{"compound": "densified glassy SiO2", "system": "one HCl molecule, passing through a ring of 8 Si and 8 O at one periodic cell's bottleneck, centred 1.77 Å from the nearest atom of the undisturbed structure, closest contact 1.71 Å between H of the gas and O of the glass", "method": "rev-vdW-DF2 on r²SCAN+rVV10 geometries", "remark": "not checked against measurements; the glass is a bond-switching model; for the intact gas, which may also react with the glass", "permeation energy barrier ΔE_perm (top of the easiest pathway through the glass, with the free gas as zero) [eV]": 2.17, "diffusion energy barrier ΔE_diff (top of the easiest pathway through the glass, with the lowest-energy site as zero) [eV]": 2.34}